Computed values

compound, symmetry, system, method, result
monoclinic HfO2, P21/c, "La on Hf's site next to Ta on Hf's site, charge 0", r2SCAN, Bader charge of O (one atom 1.3 Å from the defect's centre) -1.25 e; Bader charge of O (one atom 1.4 Å from the defect's centre) -1.24 e; Bader charge of O (one atom 2.4 Å from the defect's centre) -1.25 e; Bader charge of O (one atom 2.6 Å from the defect's centre) -1.35 e; Bader charge of O (one atom 2.7 Å from the defect's centre) -1.28 e; Bader charge of O (one atom 2.9 Å from the defect's centre) -1.34 e
baddeleyite (zirconia), -, "Cl_{O}-Mg_{Zr}, charge +3, on the O site with 3 Zr at 2.05 to 2.16 Å", r2SCAN, Bader charge of O (one atom 4.0 Å from the defect's centre) -1.31 e; Bader charge of O (mean over 2 atoms 4.1 Å from the defect's centre) -1.34 e; Bader charge of O (one atom 5.4 Å from the defect's centre) -1.33 e